At the PBEsol+D3(BJ) level, ordered Hg0.2Zn0.8Se0.8Te0.2 [Imm2, No. 44] shows an enthalpy of formation of -0.37 eV per atom.

According to PBEsol, ordered HgSe0.25Te0.75 [P-4m2, No. 115] has an enthalpy of formation of -0.16 eV per atom.

At the SevenNet-0 (machine-learned potential) level, Au2ZnGeS3Te [Cm, No. 8] (remark: doubtful: it relaxed to a cell whose proportions differ from the given one's by over 8%) shows an enthalpy of formation of -0.26 eV per atom.

At the PET-OMat-S (machine-learned potential) level, Hf2ZrIn9 [Fmmm] shows an enthalpy of formation of -0.12 eV per atom.